First-principles data

formula & space group & case & method & remark & result \\
\hline
monoclinic Al4Ga3As7 & Cm & neutral arsenic-site vacancy (V_As) (site 6 of 7), relative to the pure elements, supercell of 28 atoms & PBEsol+D3(BJ) & doubtful: it includes the strain energy of another functional's geometry & formation energy E_f 3.73 eV \\
trigonal ordered Cd0.5Hg0.5Se0.5Te0.5 & P3m1 & neutral cadmium on the mercury site (Cd_Hg) (next to 4 Te), supercell of 48 atoms & r²SCAN & - & average nearest-neighbor outward relaxation at the defect site -0.006 Å; max. displacement of host atoms 0.010 Å \\
Y6Si2SbTe3 & P-1 & neutral Sb-on-Si antisite, 36-atom cell & LDA & - & near-Fermi-level density of states (DOS, window half-width ≈ 0.4 eV) 0.285 states/eV per atom \\
ScPdNiGa & F-43m & Ti substituting for Sc, 1 in 8 & r2SCAN+SOC & - & near-Fermi-level density of states (DOS, window half-width ≈ 0.4 eV) 0.579 states/eV per atom \\
tetragonal PuOF & P4/nmm & (100) surface plane, 9.8 Å thick film & SevenNet-l3i5 (machine-learned potential) & - & surface energy γ 0.63 J m⁻² \\
ScZrTiAl & P4/nmm & (100) surface, 10.4 Å film & GGA-PBEsol & - & calculated Eg 0.00 eV \\
tetragonal Ga4Ba & I4/mmm & - & r2SCAN+SOC & - & calculated Eg 0.00 eV \\
tetragonal NbHf2C3 & I4/mmm & - & HSE & - & calculated Eg 0.00 eV \\
Heusler AlCu2Ti & - & germanium-on-aluminum substitution (Ge_Al), substituted fraction x = 1/8 & r2SCAN+SOC & - & substitution energy E_sub 0.92 eV \\
Ti3Co2Al3 & P-62m & - & PET-OMat-S (machine-learned potential) & - & lowest zone-center optical phonon frequency (negative if imaginary) 153.6 1/cm \\
orthorhombic Mn2Y3Ge7 & Cmmm & silicon-on-germanium substitution (Si_Ge) (site 2 of 4), 14.3% Si-doped & r²SCAN & - & near-Fermi-level density of states (DOS, window half-width ≈ 0.4 eV) 0.538 states/eV per atom \\
Sn2CdO2Br2 & - & nitrogen-on-oxygen substitution (N_O) in a sheet, 10% N-doped & HSE & - & ionization energy 6.26 eV \\